Calculated properties

FeSb$_2$ (iron diantimonide) (space group Pnnm, orthorhombic) | r2SCAN | lowest zone-center optical phonon frequency (negative if imaginary): 93.94 cm-1
ordered Sc$_{0.8}$Ga$_{0.2}$N (space group R-3m, rhombohedral) | PBEsol (remark: doubtful: the gap is so narrow that the bands may be inverted) | electron band mass: 0.29 mₑ